Simulation summary

At the r²SCAN ΔSCF on r²SCAN+rVV10 geometries level, a C atom (in C8H10O2Ru; bonded to 3 H and C; one of 2 alike) of the adsorbed product of the step Ru(dmbd)(CO)3 → Ru(dmbd)(CO)2* + CO* (dmbd = 2,3-dimethylbutadiene) on bare Pt(111) slab (0.94 nm⁻² coverage) (remark: not checked against measurements; the program warned about the relaxation's electronic state; the product may have lower forms) shows a core-level C 1s binding-energy shift (relative to C bonded to 3 H and C in gaseous Ru(dmbd)(CO)3, after adding the adsorbate-free surface's work function) of -1.02 eV, an initial-state part of the C 1s shift (relative to C bonded to 3 H and C in gaseous Ru(dmbd)(CO)3, after adding the adsorbate-free surface's work function) of 0.92 eV and a final-state (screening) part of the C 1s shift (relative to C bonded to 3 H and C in gaseous Ru(dmbd)(CO)3, after adding the adsorbate-free surface's work function) of -1.94 eV.

At the rev-vdW-DF2 level, a stack of α-In2Se3 (fourfold side down), α-In2Se3 (fourfold side down) and α-In2Se3 (fourfold side up) (bottom to top) in AbBcA CaAbC BaCcB stacking (registry given bottom first, anions in caps) (remark: not checked against measurements; rough, as the gap is nearly or fully closed) shows a separation of the closest atomic planes of layers 1 and 2 (numbered bottom to top) of 3.041 Å and a separation of the closest atomic planes of layers 2 and 3 (numbered bottom to top) of 2.907 Å.

According to r²SCAN, O vacancy with added H near the amorphous SiO2/amorphous InGaZnO4 interface (2.2 angstroms inside the InGaZnO4 (amorphous) from interface 2) (remark: one site in one model; shallow levels aren't counted; the passivant doesn't stay bonded at the defect; includes a wider rearrangement of the stack) has a q for E_VBM ≤ EF ≤ E_CBM in a-InGaZnO4 of 3 e.

At the RPBE-D3//r²SCAN+rVV10 level, PH3 adsorbed on a free sheet of graphene (coverage 0.77 per nm², intact) (remark: not checked against measurements) shows an adsorption energy E_ads (negative = exothermic) of -0.19 eV.

According to ωB97M-V/SMD//B3LYP-D4 with no outer waters and a literature proton hydration energy, the reaction [Si(C2HO4)(OH)3(H2O)](aq) ⇌ [Si(C2O4)(OH)3]⁻(aq) + H2O + H⁺(aq) (ligand, in any protonation state: oxalate) (remark: this method missed its lab check; the method's mean absolute error on like measurements is 4.1 log units) has a pKa (25 °C) of -8.0 and a ΔrG° at 25 °C of -45.5 kJ mol⁻¹.

According to r²SCAN-D4//ωB97X-D3(BJ), gaseous V(NEtMe)4⁻ (triplet, anion of: tetrakis(ethylmethylamido)vanadium) (remark: the singlet is spin-contaminated, so the true gap is probably about twice this) has an electronic energy difference (singlet minus triplet) of 0.53 eV.

At the r²SCAN+rVV10//rev-vdW-DF2 level, the loss of one H atom from adsorbed NH2 to the W(110) surface, leaving NH* and H* (remark: not checked against measurements) shows a reaction energy for separately adsorbed reactants and products of -1.17 eV.

According to transition-state theory on optB88-vdW//r²SCAN+rVV10, H2 adsorbed on MoCl4* + Cl* on a-Ta2O5 (from MoCl5, 4.7 OH/nm², one O moved from the surface to Mo on relaxation) (10 Pa gas pressure, 1.27 nm² cell) (remark: not checked against measurements; one patch of a glass that a learned potential made; the precursor's own reaction is doubtful; the reference surface relaxed to a lower form; the slab has a lower form) has a log10 θeq of the intact molecule at 250 °C, neglecting reactions of -7.0.